Computed values

compound; space group; case; method; remark; result
gas-phase ion-pair formation e⁻ + Fe(chd)(CO)3 → Fe(CO)3⁻ + chd⁺ + e⁻; -; chd: 1,3-cyclohexadiene; B2GP-PLYP-D3(BJ)//ωB97X-D3(BJ); "not checked against measurements; the double hybrid and the other functionals disagree; a ground state's spin is unsure; spin-contaminated"; thermochemical threshold energy at 0 K 10.35 eV
cubic ScAl2; Fd-3m; free-standing wire, 0.8 nm across and running along [110],, 15 atoms/cell, cell formula Al10Sc5; PBEsol on rescaled r²SCAN geometries; this method missed its lab check on elements' work functions; work function 3.68 eV
a-InGaZnO4 surface at a coverage of 6.9 OH/nm²; -; "band of the Si-O stretch of O bonded to Ga and Si (mixed with the Ga-O stretch of O bonded to Ga and Si; one mode per cell) at the reacting site after the step O-H* + SiMe3(NMe2) → O-SiMe3* + HNMe2, cell area 1.2 nm²"; r²SCAN+rVV10; "not checked against measurements; one small patch, and a learned potential made the glass; the product may have lower forms"; infrared intensity (per cell, field normal to the surface) 65 km/mol
gaseous Sn(OH)3; -; name: trihydroxotin; binary-encounter-Bethe (BEB) theory on G0W0 levels//ωB97X-D3(BJ); not checked against measurements; "electron-impact ionization rate coefficient (Maxwellian electrons, kT = 2 eV) 2e-16 m³/s; electron-impact ionization rate coefficient (Maxwellian electrons, kT = 3 eV) 1.7e-15 m³/s; electron-impact ionization rate coefficient (Maxwellian electrons, kT = 5 eV) 1.2e-14 m³/s; electron-impact ionization rate coefficient (Maxwellian electrons, kT = 10 eV) 6.4e-14 m³/s"
reaction IrCl(CO)3* + Si* → Ir(CO)3* + SiCl* on Si-terminated IrSi(011) (axes b < a < c) precovered with 7.6 Si per nm²; -; surface cell area 1.57 nm²; r²SCAN+rVV10//rev-vdW-DF2; "the same calculation in rev-vdW-DF2 missed its lab check on clean surfaces' barriers; an adsorbed state may be short-lived; it may split as it lands; the path may rise further; only an estimate, as no saddle converged"; activation barrier from the separately adsorbed reactants 1.01 eV
O diffusion along the (10-12)[1-210] symmetric tilt grain boundary in hcp Ti; -; -; RPBE; "the same calculation in r2SCAN missed its lab check; not relaxed in its magnetic state"; energy of the interstitial O above the most stable state of O there 0.00 eV
amorphous ternary oxide containing indium and zinc in a mole ratio of 1 to 3; -; "Zn atom (neighbours O at 1.95, 1.98 and 2.05 Å; H at 1.70 Å; nearest metal In at 3.03 Å; 1.7 Å from the defect) at an O vacancy holding one H (charge -1; as H on metal; the missing O was bonded to 1 In and 3 Zn; nearest metals Zn at 1.5 Å, Zn at 1.9 Å, In at 2.2 Å, Zn at 2.7 Å and Zn at 2.9 Å)"; HSE06 on r²SCAN geometries; "such values missed their lab check; a learned potential made the glass; it may ionize in a larger cell; metals trap two of the electrons, and in HSE06 such forms are almost never as stable as charge +1"; "quadrupole coupling C_Q of ⁶⁷Zn 27.6 MHz; field-gradient asymmetry η 0.18"
amorphous 2:1:1 indium-gallium-zinc oxide; -; "Ga atom (with a share of the trapped electrons; neighbours O at 1.84, 1.87 and 1.88 Å; nearest metal In at 2.64 Å; 1.71 Å from the defect) at an O vacancy with one H 2.3 Å away (charge -1; as H on metal; the missing O was bonded to 1 In and 2 Ga; the metals nearest to the vacant site are Ga at 1.7 Å, In at 1.7 Å, Ga at 2.2 Å, Zn at 3.2 Å and In at 3.2 Å)"; HSE06 ΔSCF on r²SCAN geometries; "not checked against measurements; a learned potential made the glass; it may ionize in a larger cell; metals trap two of the electrons, and in HSE06 such forms are almost never as stable as charge +1; without the cell's charged background, about 0.2 eV higher per unit of positive charge"; core-level Ga 2p binding-energy shift (relative to its element's mean in the defect-free film) -0.36 eV
amorphous ternary oxide containing indium and gallium in a mole ratio of 3 to 1; -; O atom (bonded to 3 In at 2.05 to 2.22 Å), no defects, quench #8; r²SCAN with semicore states; "such values missed their lab check; a learned potential made the glass"; quadrupole coupling C_Q of ¹⁷O 4.96 MHz
otherwise clean Si(001) surface in its 2×1 reconstruction under +1.5% in-plane strain; -; "reaction SiH2Cl* → SiHCl* + H* (decomposition of an adsorbed fragment; the group's H moves to a surface Si atom that is two bonds from its site) at the two atoms of one dimer (Si-SiH2Cl and Si-Cl), 2.44 nm² surface cell"; HSE06-D3(BJ)//r²SCAN+rVV10; "r2SCAN+rVV10 missed its lab check on barriers; a bare dimer is flat rather than buckled in some state; a ligand bridges two atoms, which the equation doesn't show; a spin crossing wasn't calculated; a state may be no true minimum; its electronic state is in doubt; on this stretched face a flat dimer may be lower; the reference surface relaxed to a lower form"; reverse barrier 0.84 eV
amorphous In-Ga oxide (In:Ga = 1:2); -; "10 O atoms (those within 4 Å of the defect) at interstitial H (charge -1; as H on metal; nearest metals Ga at 1.6 Å, Ga at 2.2 Å, Ga at 2.6 Å, In at 2.8 Å and Ga at 3.1 Å)"; r2SCAN; "not checked against measurements; a learned potential made the glass; usually not the lowest form at this charge; without the cell's charged background, about 0.2 eV higher per unit of positive charge"; mean initial-state O 1s binding-energy shift (relative to the same atoms without the defect) 0.02 eV
SiCl2CH3* on NiSi(010) (Ni/Si termination, cell with b < a < c); -; -; RPBE//rev-vdW-DF2; the same calculation in rev-vdW-DF2 missed its lab check; formation energy (against CH4(g), SiH4(g), HCl(g) and H2(g)) -1.37 eV
cubic elemental rhodium (Rh); Fm-3m; atomic N adsorbate on the (111)-oriented surface, stepped (332) slab, no reconstruction, step type: B (close-packed, triangular microfacet), terrace width: 12.3 Å, coverage: 1 N per 8.0 Å of step, site: step, Rh coordination: 2 edge + 1 foot; PBEsol; "not checked against measurements; on a coarse k-mesh; may be a saddle"; energy above its best site at the step 0.38 eV
TaAl3; I4/mmm; D022 structure, under a constant hydrostatic pressure of 8 GPa, in tension along [100], other stresses relaxed, stress and strain counted from the hydrostatic state; r2SCAN; -; distance between the Ta-Al neighbours that the load stretches most (at 12.5% tensile strain) 2.976 Å
Cu(100) (clean surface); -; "Si atom (in Cl3Si; bonded to 3 Cl, and to Cu of the surface) of reacted SiCl4 (split into Cl3Si (on Cu) and Cl (on Cu)), surface coverage 0.99 nm⁻²"; r²SCAN ΔSCF on r²SCAN+rVV10 geometries; "its lab check passed, but had no case like this; other products may be lower"; core-level Si 2p3/2 binding energy (from the Fermi level, calibrated to one measured line) 101.58 eV
one Ti atom adsorbed on the Ru(0001) slab with an applied equibiaxial tensile strain of 1.5%; -; -; RPBE; not checked against measurements; hopping diffusion barrier in the easiest direction 0.354 eV
Zr substituting for Ir at the Σ5 (310)[001] symmetric tilt grain boundary in IrAl with the CsCl structure; -; Ir substitutional site, 1.3 Å off the boundary plane, 1 solute/0.85 nm²; r2SCAN; not checked against measurements; segregation energy from a substitutional site in bulk IrAl (negative if bound) -2.17 eV
Si3H8* → SiH3SiH2SiH2* + H* on Si-terminated tetragonal WSi2(112) with 14.5 preadsorbed Si atoms/nm²; -; surface cell area 1.24 nm²; harmonic transition-state theory on RPBE//rev-vdW-DF2; "the barrier may be far too high, as the path may not begin at the reactant's lowest pose; the search may have missed a lower arrangement of the layer"; log10 of the reaction probability per collision from the gas (300 °C) -11.2
monoclinic zirconium(IV) oxide; -; Sc dopant on a Zr site (Sc_Zr), charge 0, spin 1/2, about C1 symmetry, nucleus: Zr with 7 O at 2.04 to 2.24 Å, 2.17 Å from the atom with the most spin; DD-PBE0 on HSE06 geometries; "a lower, rearranged state exists; the isotropic part is numerically unsure by about 3 MHz; the isotropic part lacks core polarization"; isotropic ⁹¹Zr hyperfine coupling a 10.4 MHz
gas-phase protolysis RuCp2 + CH3C(O)OH → Ru(CH3C(O)O)Cp + CpH; -; -; ωB97X-D3(BJ); -; "Ru-O distance (new bond in the first product) 2.14 Å; Ru-O Mayer bond order (new bond in the first product) 0.80; Hirshfeld charge on the Ru in the first product 0.37 e; H-C distance (new bond in the second product) 1.11 Å; H-C Mayer bond order (new bond in the second product) 0.92"
amorphous 2:1:3 indium-gallium-zinc oxide; -; "In atom (with a share of the trapped electrons; neighbours O at 2.12, 2.28, 2.34, 2.38 and 2.43 Å; nearest metal Zn at 2.77 Å; 2.74 Å from the defect) at interstitial H (charge -1; as a hydroxyl; nearest metals Zn at 2.5 Å, In at 2.5 Å, Zn at 2.5 Å, Zn at 2.6 Å and In at 2.7 Å)"; r2SCAN; "such values missed their lab check, which had only other elements; a learned potential made the glass; it may ionize in a larger cell; metals trap two of the electrons, and in HSE06 such forms are almost never as stable as charge +1"; "quadrupole coupling C_Q of ¹¹⁵In -325 MHz; field-gradient asymmetry η 0.43"
Ga adatom on free-standing 1L 1H-MoTe2 with one V_Mo point defect; -; -; r²SCAN+rVV10; "not checked against measurements; a trap on the path costs more to leave; the highest hop lies on one face, not in the crossing; assumes that the spin changes freely; leaving the opening costs more"; barrier to pass through the sheet from where it lands 0.31 eV
the reaction Ir(acac)(CO)2* → Ir(CO)2* + acac* on Ir(211) precovered with 7.7 CO per nm²; -; 1.82 nm² cell, acac: acetylacetonate; r²SCAN+rVV10//rev-vdW-DF2; the same calculation in rev-vdW-DF2 missed its lab check on clean surfaces' barriers; "energy of the transition state relative to the gas-phase reactant -2.49 eV; energy of the transition state less that on the clean surface, both relative to the gas 2.50 eV"
substrate-free 1L 1T-PtSe2 containing an intralayer Cu interstitial; -; -; r²SCAN+rVV10 + SOC; "the same atoms are lower as another defect; such values missed their lab check"; "transition level above valence band (+1/0) -0.11 eV; transition level below conduction band (+1/0) 1.50 eV; transition level relative to the vacuum level (+1/0) -5.86 eV; transition level above valence band (0/-1) 0.84 eV; transition level below conduction band (0/-1) 0.55 eV; transition level relative to the vacuum level (0/-1) -4.91 eV"